Simulation summary

[GGA-PBE] omega-phase titanium: minimum optical phonon frequency ω_min at the Γ point (imaginary modes negative) = 137.7 cm⁻¹
[GGA-PBEsol] Cd2PI (P3m1), +3% uniaxial strain along [11-20]: minimum optical phonon frequency ω_min at the Γ point (imaginary modes negative) = 31.63 cm⁻¹
[LDA] hexagonal-diamond germanium, (0001) biaxial strain, ε_∥ = +3.6%, ε_⊥ = 0: minimum optical phonon frequency ω_min at the Γ point (imaginary modes negative) = 56.33 cm⁻¹
[PET-MAD-S 1.6 (machine-learned potential)] fluorite-type nickel disilicide, at 12 gigapascals: minimum optical phonon frequency ω_min at the Γ point (imaginary modes negative) = 365.1 cm⁻¹
[GGA-PBEsol] Ba2ScTaO6 (P4/mmm): minimum optical phonon frequency ω_min at the Γ point (imaginary modes negative) = -46.54 cm⁻¹
[GFN1-xTB (tight binding)] TaW2MoS8 (P-6m2): minimum optical phonon frequency ω_min at the Γ point (imaginary modes negative) = 12.99 cm⁻¹
[GFN1-xTB (tight binding)] Al4P2AsSb (Pmm2), under biaxial strain of -1% in the (010) plane: minimum optical phonon frequency ω_min at the Γ point (imaginary modes negative) = 18.10 cm⁻¹
[MACE-MPA-0 (machine-learned potential)] RuNiAl4 (R-3m): minimum optical phonon frequency ω_min at the Γ point (imaginary modes negative) = 86.00 cm⁻¹